Calculated properties

Q: What does HSE06 give for Pd substituting for Al (4-fold site) in Ca2Al2O5 (space group Ima2) (1 in 8) (remark: doubtful: it includes the strain energy of another functional's geometry)?
A: The ΔE_sub is 8.85 eV.

Task: estimate the HSE12s result for the (10-10) surface of V-Ru compound V2Ru (space group P-3m1, trigonal) (10.7-Å-thick slab).
Answer: density of states N(E) averaged over approximately E_F ± 0.2 eV 0.666 states/eV per atom

Task: estimate the HSE06 result for the (100) surface of V2O3 (space group C2/m) (19.9 Å film).
Answer: density of states N(E) averaged over approximately E_F ± 0.2 eV 0.275 states/eV per atom

Task: estimate the PBEsol result for the palladium nickel antimonide Pd2NiSb6 (space group P-31m, trigonal).
Answer: theoretical energy gap 0.00 eV

Task: estimate the HISS result for the (110) surface of hafnium aluminum carbide HfAlC2 (space group P4/mmm, tetragonal) (11.3-Å-thick slab).
Answer: theoretical energy gap 0.00 eV

Task: estimate the OFR2 result for TiMoAl2 (space group Imm2) (remark: doubtful: it includes the strain energy of another functional's geometry).
Answer: formation energy -0.28 eV/atom

Task: estimate the r2SCAN result for a neutral indium-on-magnesium antisite defect (In_Mg) (site 1 of 4) in Sr-Mg-In compound Sr2Mg5In3 (space group P-4m2, tetragonal) (supercell of 30 atoms).
Answer: density of states N(E) averaged over approximately E_F ± 0.4 eV 0.454 states/eV per atom

Q: What does PBEsol give for Cr substituting for Ge in Ga2Ge2O7 (space group P21/c) (1 in 8)?
A: The total spin magnetic moment of the cell is 2 μ_B.

Task: estimate the HSE03 result for the (110) surface of cobalt nickel silicide CoNiSi (space group Pnma, orthorhombic) (8.8-Å-thick slab).
Answer: E_vac − E_F 4.60 eV

Task: estimate the PBEsol result for a (11-20)-oriented ordered In0.2Al0.8P0.8As0.2 surface (space group R3m, rhombohedral) (4.0-Å-thick slab).
Answer: theoretical minimum direct band gap 2.180 eV

Q: What does PBEsol give for a (100)-oriented slab of Ca-Au-Ga-Al compound CaAu2GaAl (roughly 8 Å in thickness, outermost Al sites occupied by In)?
A: The density of states N(E) averaged over approximately E_F ± 0.2 eV is 0.543 states/eV per atom.

Q: What does MACE-MPA-0 (machine-learned potential) give for the (100) surface of ScCoC2 (space group P4/nmm) (15.0 Å film)?
A: The surface energy γ is 2.03 J/m².

Q: What does TM give for a neutral iodine vacancy (V_I) (site 2 of 2) in Sr4GeSeI2 (space group P2/m, monoclinic) (pure-element reservoirs, 32-atom supercell) (remark: doubtful: it includes the strain energy of another functional's geometry)?
A: The formation energy is 3.92 eV.

Q: What does PBEsol give for CoSbTe (space group P21/c, monoclinic) (remark: doubtful: the average over energy may be far from the value at the Fermi level itself, and can even change the other way)?
A: The density of states N(E) averaged over approximately E_F ± 0.4 eV is 0.357 states/eV per atom.

Q: What does PBEsol give for silver-site copper (Cu_Ag) in Ti-Ag compound Ti2Ag (space group I4/mmm, tetragonal) (sublattice concentration 1/9)?
A: The ΔE_sub is 0.10 eV.

Q: What does PBEsol give for Au5Zn2 (space group C2/c)?
A: The density of states N(E) averaged over approximately E_F ± 0.4 eV is 0.257 states/eV per atom.